strontium lanthanum gold oxide SrLaAuO3 (Cmcm, no. 63) by r2SCAN (remark: elastically unstable) => elastic stiffness constant C11 118 GPa, elastic stiffness constant C12 33.4 GPa, elastic stiffness constant C13 44.0 GPa, elastic stiffness constant C22 64.2 GPa, elastic stiffness constant C23 36.4 GPa, elastic stiffness constant C33 213 GPa
Cr7(PO4)6 (P-1, no. 2) by r2SCAN+U => elastic stiffness constant C11 351 GPa, elastic stiffness constant C12 68.9 GPa, elastic stiffness constant C13 72.3 GPa, elastic stiffness constant C22 223 GPa, elastic stiffness constant C23 122 GPa, elastic stiffness constant C33 206 GPa
strontium palladium oxide SrPd3O6 (Cmmm, no. 65) by r2SCAN => elastic stiffness constant C11 356 GPa, elastic stiffness constant C12 166 GPa, elastic stiffness constant C13 93.9 GPa, elastic stiffness constant C22 299 GPa, elastic stiffness constant C23 117 GPa, elastic stiffness constant C33 236 GPa
barium lanthanum manganese oxide BaLa2Mn2O7 (I4/mmm, no. 139) by r2SCAN+U => elastic stiffness constant C11 244 GPa, elastic stiffness constant C12 95.8 GPa, elastic stiffness constant C13 119 GPa, elastic stiffness constant C33 229 GPa, elastic stiffness constant C44 86.8 GPa, elastic stiffness constant C66 83.8 GPa
intermetallic Y4Cu3Al (Pmm2, no. 25) by r2SCAN => elastic stiffness constant C11 79.7 GPa, elastic stiffness constant C12 52.4 GPa, elastic stiffness constant C13 59.2 GPa, elastic stiffness constant C22 110 GPa, elastic stiffness constant C23 52.5 GPa, elastic stiffness constant C33 94.9 GPa
tetragonal silver cadmium iodide (I-42m, no. 121) by r2SCAN+rVV10 => elastic stiffness constant C11 21.8 GPa, elastic stiffness constant C12 15.0 GPa, elastic stiffness constant C13 16.9 GPa, elastic stiffness constant C33 22.3 GPa, elastic stiffness constant C44 8.3 GPa, elastic stiffness constant C66 7.0 GPa
intermetallic Ca3Sn (P63/m, no. 176) by r2SCAN => elastic stiffness constant C11 40.3 GPa, elastic stiffness constant C12 10.5 GPa, elastic stiffness constant C13 20.3 GPa, elastic stiffness constant C33 67.0 GPa, elastic stiffness constant C44 26.0 GPa
intermetallic Mn3CuAl4 (Pmmm, no. 47) by r2SCAN => elastic stiffness constant C11 117 GPa, elastic stiffness constant C12 78.7 GPa, elastic stiffness constant C13 72.4 GPa, elastic stiffness constant C22 210 GPa, elastic stiffness constant C23 35.2 GPa, elastic stiffness constant C33 219 GPa
ruthenium iridium fluoride RuIrF6 (R-3, no. 148) by r2SCAN => elastic stiffness constant C15 -3.5 GPa
C9H12Cu2N8O3 (P-1, no. 2) by r2SCAN+rVV10 => elastic stiffness constant C11 34.1 GPa, elastic stiffness constant C12 14.7 GPa, elastic stiffness constant C13 12.3 GPa, elastic stiffness constant C22 26.0 GPa, elastic stiffness constant C23 17.7 GPa, elastic stiffness constant C33 31.0 GPa
intermetallic ZrPd3Au2 (Cmmm, no. 65) by r2SCAN => elastic stiffness constant C44 78.5 GPa, elastic stiffness constant C55 87.5 GPa, elastic stiffness constant C66 69.0 GPa
intermetallic La2Ir2Al (Immm, no. 71) by r2SCAN => elastic stiffness constant C11 163 GPa, elastic stiffness constant C12 64.8 GPa, elastic stiffness constant C13 104 GPa, elastic stiffness constant C22 167 GPa, elastic stiffness constant C23 68.0 GPa, elastic stiffness constant C33 137 GPa
Tl2Te3 (C2/c) by r2SCAN+rVV10 => elastic stiffness constant C11 39.1 GPa, elastic stiffness constant C12 17.4 GPa, elastic stiffness constant C13 20.0 GPa, elastic stiffness constant C22 53.5 GPa, elastic stiffness constant C23 16.9 GPa, elastic stiffness constant C33 34.6 GPa
FeCo2Rh9 (P4/mmm) by r2SCAN => elastic stiffness constant C11 343 GPa, elastic stiffness constant C12 201 GPa, elastic stiffness constant C13 201 GPa, elastic stiffness constant C33 345 GPa, elastic stiffness constant C44 166 GPa, elastic stiffness constant C66 168 GPa
(NO2)BF4 (P21/c, no. 14) by r2SCAN+rVV10 => elastic stiffness constant C46 -2.5 GPa
intermetallic MnRhCuSn (F-43m, no. 216) by r2SCAN => elastic stiffness constant C11 156 GPa, elastic stiffness constant C12 143 GPa, elastic stiffness constant C44 80.2 GPa
chromium vanadium oxide CrV3O8 (Cm, no. 8) by r2SCAN+U => elastic stiffness constant C11 300 GPa, elastic stiffness constant C12 107 GPa, elastic stiffness constant C13 96.6 GPa, elastic stiffness constant C22 355 GPa, elastic stiffness constant C23 97.3 GPa, elastic stiffness constant C33 304 GPa
LiVSi2O6 (C2/c) by r2SCAN+U => elastic stiffness constant C44 77.3 GPa, elastic stiffness constant C55 70.2 GPa, elastic stiffness constant C66 101 GPa, elastic stiffness constant C15 21.4 GPa, elastic stiffness constant C25 4.4 GPa, elastic stiffness constant C35 -5.5 GPa
intermetallic Zr3Mn (Cmcm, no. 63) by r2SCAN => elastic stiffness constant C44 40.7 GPa, elastic stiffness constant C55 30.3 GPa, elastic stiffness constant C66 26.6 GPa
Y8BSe3S4 (R-3m, no. 166) by r2SCAN => elastic stiffness constant C11 155 GPa, elastic stiffness constant C12 46.1 GPa, elastic stiffness constant C13 58.6 GPa, elastic stiffness constant C33 145 GPa, elastic stiffness constant C44 70.9 GPa, elastic stiffness constant C14 -21.3 GPa
intermetallic LaScZn2Ga2 (P-3m1, no. 164) by r2SCAN => elastic stiffness constant C11 174 GPa, elastic stiffness constant C12 40.6 GPa, elastic stiffness constant C13 42.9 GPa, elastic stiffness constant C33 120 GPa, elastic stiffness constant C44 59.9 GPa, elastic stiffness constant C14 7.6 GPa
Sc9MgHf2 (P4/mmm) by r2SCAN => elastic stiffness constant C11 84.2 GPa, elastic stiffness constant C12 42.9 GPa, elastic stiffness constant C13 50.3 GPa, elastic stiffness constant C33 80.2 GPa, elastic stiffness constant C44 44.8 GPa, elastic stiffness constant C66 51.5 GPa
intermetallic ErAuIn (P-62m, no. 189) by r2SCAN => elastic stiffness constant C11 163 GPa, elastic stiffness constant C12 58.8 GPa, elastic stiffness constant C13 86.0 GPa, elastic stiffness constant C33 102 GPa, elastic stiffness constant C44 66.1 GPa
intermetallic DyPt4In (F-43m, no. 216) by r2SCAN => elastic stiffness constant C11 235 GPa, elastic stiffness constant C12 154 GPa, elastic stiffness constant C44 78.0 GPa
Ca2NiIr3Ge4 (P-4m2) by r2SCAN => elastic stiffness constant C11 158 GPa, elastic stiffness constant C12 106 GPa, elastic stiffness constant C13 127 GPa, elastic stiffness constant C33 181 GPa, elastic stiffness constant C44 45.1 GPa, elastic stiffness constant C66 25.7 GPa
lanthanum palladium germanide LaPdGe (I41md, no. 109) by r2SCAN => elastic stiffness constant C11 136 GPa, elastic stiffness constant C12 60.6 GPa, elastic stiffness constant C13 76.9 GPa, elastic stiffness constant C33 156 GPa, elastic stiffness constant C44 23.9 GPa, elastic stiffness constant C66 25.7 GPa
intermetallic Y8NiAg2 (C2/m, no. 12) by r2SCAN => elastic stiffness constant C46 5.0 GPa
C19H14N2 (P-1, no. 2) by r2SCAN+rVV10 => elastic stiffness constant C44 4.5 GPa, elastic stiffness constant C55 8.7 GPa, elastic stiffness constant C66 5.3 GPa, elastic stiffness constant C14 1.6 GPa, elastic stiffness constant C15 7.4 GPa, elastic stiffness constant C16 7.1 GPa
potassium strontium cadmium antimonide KSr2Cd2Sb3 (Pnma, no. 62) by r2SCAN+rVV10 => elastic stiffness constant C44 30.8 GPa, elastic stiffness constant C55 18.6 GPa, elastic stiffness constant C66 24.2 GPa
strontium lanthanum nitride SrLaN2 (C2/m, no. 12) by r2SCAN => elastic stiffness constant C44 33.7 GPa, elastic stiffness constant C55 57.5 GPa, elastic stiffness constant C66 28.3 GPa, elastic stiffness constant C15 22.0 GPa, elastic stiffness constant C25 -0.3 GPa, elastic stiffness constant C35 42.8 GPa
lithium osmium oxide Li5OsO6 (C2/m, no. 12) by r2SCAN => elastic stiffness constant C11 193 GPa, elastic stiffness constant C12 53.2 GPa, elastic stiffness constant C13 32.0 GPa, elastic stiffness constant C22 196 GPa, elastic stiffness constant C23 39.2 GPa, elastic stiffness constant C33 216 GPa
intermetallic Ti8V2Fe (C2/m, no. 12) by r2SCAN => elastic stiffness constant C46 7.1 GPa